First-principles data

DFT (PBEsol) predicts that W3Pt (space group P2/m) has a density of states N(E) averaged over approximately E_F ± 0.4 eV of 0.744 states/eV per atom and a Γ-point frequency of the computational cell's topmost phonon branch of 194.6 cm^-1.
HSE06+D3(BJ) gives ordered ReS1.25Se0.75 (space group P3m1) (on the lattice of W4S5Se3) a density of states N(E) averaged over approximately E_F ± 0.4 eV of 0.479 states/eV per atom, a DOS spin polarization near E_F of 38.39 % and a maximum local spin moment of 0.804 μ_B.
TPSS gives B5N3AsP (space group Amm2) a density of states N(E) averaged over approximately E_F ± 0.4 eV of 0.134 states/eV per atom.
HSE06 hybrid DFT gives ZrWMo2Si8 (space group P4/mmm) a density of states N(E) averaged over approximately E_F ± 0.4 eV of 0.159 states/eV per atom, a G_Hill of 170.3 GPa, an E_VRH of 398.1 GPa, a single-crystal elastic constant C11 of 374.3 GPa, a single-crystal elastic constant C12 of 120.9 GPa and a single-crystal elastic constant C13 of 94.52 GPa.
DFT (PBEsol) predicts that In2TeN (space group P4/mmm) has a density of states N(E) averaged over approximately E_F ± 0.4 eV of 0.285 states/eV per atom, a G_Hill of 35.78 GPa, an E_VRH of 91.43 GPa, a Γ-point frequency of the computational cell's topmost phonon branch of 216.6 cm^-1, a VRH Poisson's ratio of 0.278 and a longitudinal wave speed c_L in a polycrystal of 4.065 km s⁻¹.
optB86b-vdW predicts that BaAg3Sn (space group Fmm2) has a density of states N(E) averaged over approximately E_F ± 0.4 eV of 0.445 states/eV per atom.
rVV10 predicts that antiperovskite Co3MgC (space group Pm-3m) has a density of states N(E) averaged over approximately E_F ± 0.4 eV of 0.882 states/eV per atom, a DOS spin polarization near E_F of -24.28 % and a maximum local spin moment of 0.407 μ_B.
HSE06 hybrid DFT predicts that ScTaTiFe3 (space group I4/mmm) has a density of states N(E) averaged over approximately E_F ± 0.4 eV of 0.122 states/eV per atom and an excess enthalpy over a mechanical mixture of P4/mmm ScTi2Fe3 and P4/mmm ScTa2Fe3 of 28.34 meV atom⁻¹.
r2SCAN meta-GGA gives ReB2 (space group P63/mmc) a density of states N(E) averaged over approximately E_F ± 0.4 eV of 0.351 states/eV per atom.
optB88-vdW gives ordered Si1.5Sn0.25Ge0.25C (space group Cm) a density of states N(E) averaged over approximately E_F ± 0.4 eV of 0.116 states/eV per atom.
AM05 gives Ti3NbC (space group Pm-3m) a density of states N(E) averaged over approximately E_F ± 0.4 eV of 1.085 states/eV per atom.
OFR2 predicts that hP12-WB2 (space group P63/mmc) has a density of states N(E) averaged over approximately E_F ± 0.4 eV of 0.271 states/eV per atom.
HSE06 hybrid DFT predicts that NiAl2 (space group Fm-3m) has a density of states N(E) averaged over approximately E_F ± 0.4 eV of 0.373 states/eV per atom and a Γ-point frequency of the computational cell's topmost phonon branch of 328.8 cm^-1.
r2SCAN+SOC gives MgRh6Si4 (space group P-6m2) a density of states N(E) averaged over approximately E_F ± 0.4 eV of 0.353 states/eV per atom.
SCAN predicts that Ti10CdIn (space group C2/m) has a density of states N(E) averaged over approximately E_F ± 0.4 eV of 1.241 states/eV per atom.
DFT-LDA gives SrAuSb (space group Amm2) a density of states N(E) averaged over approximately E_F ± 0.4 eV of 0.259 states/eV per atom.